Simulation summary

Formula; Space group; System; Functional; Remark; Result
LuBiO3; R-3; -; DFT-PBEsol; -; "lowest zone-center optical phonon frequency (negative if imaginary) 96.38 cm⁻¹; orientation-averaged phonon thermal conductivity at room temperature 3.577 W/m·K; phonon thermal conductivity κph in the plane normal to c at room temperature 3.790 W/m·K; c-axis κ_lat at room temperature 3.151 W/m·K; directionally averaged lattice thermal conductivity at room temperature without isotope scattering 3.577 W/m·K"
BeCdGeS3O; P1; -; SCAN0; -; ΔH_mix relative to BeCdGeO4 (I-4) and BeCdGeS4 (I-4) 41.36 meV per atom
3R-WS2; R3m; uniaxial ε_[11-20] = +1%, ε⊥ = 0; GFN1-xTB (tight binding); doubtful: it relaxed to a cell whose proportions differ from the given one's by over 8%; "E_strained − E_unstrained 1.075 meV per atom; uniaxial stress σ (positive in tension) 2.010 GPa"
CuAu2Ag6Sn3; C2/m; -; DFT-r2SCAN; -; formation energy from the elements 0.0 eV atom⁻¹
Nb5Hf; C2/m; -; DFT-r2SCAN; -; lowest zone-center optical phonon frequency (negative if imaginary) 89.19 cm⁻¹
MgNa2SnTe4; I-4; with the lattice vectors of MgAg2SnTe4; SevenNet-l3i5 (machine-learned potential); without LO-TO splitting; highest-frequency Γ mode without LO–TO splitting 238 cm⁻¹
MgGa2; P6/mmm; -; DFT-PBEsol; without LO-TO splitting; highest-frequency Γ mode without LO–TO splitting 181 cm⁻¹
Al5As4Sb; I-4m2; under uniaxial strain of -0.5% in the [001] direction; GFN1-xTB (tight binding); -; "E_strained − E_unstrained 0.080 meV per atom; uniaxial stress σ (positive in tension) -0.225 GPa"